Calculated properties

compound & theory & remark & result \\
\hline
Sr$_3$Ti$_2$O$_7$(001) (I4/mmm)/WSe$_2$(0001) (P6$_3$/mmc) & r²SCAN+rVV10 & - & interface separation energy 0.42 J m⁻²; shortest nearest-neighbor distance across the interface 3.29 Å; interface dipole Δ -0.42 eV \\
Ga$_2$Se$_3$(010) (Cc)/ZnGeAs$_2$(110) (I$\bar{4}$2d) & r²SCAN+rVV10 & - & interface separation energy 1.21 J m⁻²; shortest nearest-neighbor distance across the interface 2.40 Å; interface dipole Δ -0.41 eV \\
WN(10$\bar{1}$0) (P$\bar{6}$m2)/BaS(100) (Fm$\bar{3}$m) & r²SCAN+rVV10 & this method failed a lab check: work of separation & interface separation energy 0.81 J m⁻² \\
Lu(0001) (P6$_3$/mmc)/ZrO$_2$(101) (P4$_2$/nmc) & r²SCAN+rVV10 & this method failed a lab check: work of separation & interface separation energy 2.65 J m⁻² \\
PrMg$_2$(110) (Fd$\bar{3}$m)/In$_2$O$_3$(110) (Ia$\bar{3}$) & r²SCAN+rVV10 & this method failed a lab check: work of separation & interface separation energy 2.98 J m⁻² \\
P3121 BeF2(10-11) on Pm-3m CsCl(110) & r²SCAN+rVV10 & - & interface separation energy 0.32 J m⁻²; shortest nearest-neighbor distance across the interface 2.01 Å; interface dipole Δ 0.15 eV \\
Fd-3m TiW(110) [bcc (110)] on F-43m ZnSe(110) & r²SCAN+rVV10 & this method failed a lab check: work of separation & interface separation energy 2.17 J m⁻² \\
AgAlSe$_2$(101) (I$\bar{4}$2d)/InSe(0001) (P$\bar{6}$m2) & r²SCAN+rVV10 & - & interface separation energy 0.22 J m⁻²; shortest nearest-neighbor distance across the interface 2.93 Å; interface dipole Δ 0.27 eV \\
I4/mcm Ta2B(001) on P21/m ZrTe3(001) & r²SCAN+rVV10 & - & interface separation energy 2.59 J m⁻²; shortest nearest-neighbor distance across the interface 2.65 Å; junction contact potential 0.03 eV \\
MoSe$_2$(0001) (P6$_3$/mmc)/InGaO$_3$(0001) (P6$_3$/mmc) & r²SCAN+rVV10 & - & interface separation energy 0.30 J m⁻²; shortest nearest-neighbor distance across the interface 3.20 Å; interface dipole Δ -0.19 eV \\
MoB$_2$(10$\bar{1}$4) (R$\bar{3}$m)/Ba$_2$Bi$_2$O$_5$(100) (P2$_1$/c) & r²SCAN+rVV10 & this method failed a lab check: work of separation & interface separation energy 1.47 J m⁻² \\
I4/mmm Ba2HfS4(110) on P-3m1 SrMg2As2(10-11) & r²SCAN+rVV10 & - & interface separation energy 0.79 J m⁻²; shortest nearest-neighbor distance across the interface 2.45 Å; interface dipole Δ 0.86 eV \\